formula & symmetry & functional & result \\
\hline
tetragonal Bi2 Cd1 O9 Ta2 & I4/mmm, no. 139 & r2SCAN & volume 13.2 Å³/atom \\
tetragonal F5 In4 Li1 & I4/m, no. 87 & HSE06 & computed minimum direct band gap 1.29 eV \\
orthorhombic Br1 I1 Li2 & Pna21, no. 33 & r²SCAN+rVV10 & density 3.26 g/cm3; energy relative to the most stable decomposition products 11 meV/atom; cohesive energy per atom 3.08 eV per atom \\
perovskite CaPdH3 & - & linear response in r²SCAN & total EPC strength 0.30 \\
monoclinic Cl1 I1 O1 & P21, no. 4 & r²SCAN+rVV10 & formation energy from the elements -0.19 eV per atom \\
monoclinic Be2 Li2 O3 & C2/m, no. 12 & PBEsol & volume 8.0 Å³/atom \\
trigonal indium monotelluride (InTe) & P-3m1, no. 164 & r²SCAN+rVV10 with independent particles and HSE06's gap & high-frequency dielectric constant ε∞ in the independent-particle approximation 9.32; polarization-dependent absorption edge shift 1.00 eV; maximum theoretical power conversion efficiency (PCE) of a solar absorber layer 500 nm thick 20.1 %; α(589 nm) 5.39 per μm \\
monoclinic As1 Se3 Zr3 & Cm, no. 8 & r2SCAN & density 6.01 g/cm3; energy relative to the most stable decomposition products 71 meV/atom; cohesive energy per atom 5.38 eV per atom; D(EF) 0.41 per eV per atom \\